Compound & Space group & Theory & Heat of formation [eV atom⁻¹] \\
\hline
trigonal GaSnTaO$_6$ & P$\bar{3}$1c, #163 & r²SCAN & -2.33 \\
hexagonal Dy$_3$Ru$_4$Al$_{12}$ & P6$_3$/mmc, #194 & r²SCAN & -0.72 \\